Calculated properties

Crystal & Space group & Functional & Remark & Maximum zone-center phonon frequency (no LO-TO splitting) [cm-1] \\
\hline
NbBiBa₂O₆ & P4/mmm, no. 123 & SevenNet-l3i5 (machine-learned potential) & without LO-TO splitting & 635 \\
rock-salt HfN & Fm-3m & LDA & without LO-TO splitting & 522 \\